With detailed balance with unit sticking on optB88-vdW//rev-vdW-DF2, we obtain for adsorbed I atom on Ni(111) (remark: the same calculation in rev-vdW-DF2 missed its lab check on binding energies) a log10 of the thermal desorption rate constant k_des in s⁻¹ at 200 °C of -18.9, a log10 of the thermal desorption rate constant k_des in s⁻¹ at 300 °C of -13.2 and a log10 of the thermal desorption rate constant k_des in s⁻¹ at 400 °C of -9.1.
Calculations on vacancy-mediated fluorine diffusion on the oxygen sublattice in monoclinic gallia (path: the lowest for long-range travel along one line, charge +3) with r2SCAN meta-GGA (remark: the pair may not be bound; not checked against measurements) yield a diffusion barrier of 1.27 eV.
With r²SCAN+rVV10, we obtain for CO2 on H-terminated Si(110), all top-layer Si dangling bonds capped by H (associative (non-dissociative) adsorption at 0.80 nm⁻²) (remark: not checked against measurements) an adsorption energy, negative when adsorption is favourable of -0.15 eV.
Calculations on the gas-phase dissociation Ru(EtCp)Et(CO)2 → Ru(EtCp)(CO)2 + C2H5 with r²SCAN-D4//ωB97X-D3(BJ) (remark: not checked against measurements) yield a 0 K bond dissociation energy of 2.01 eV.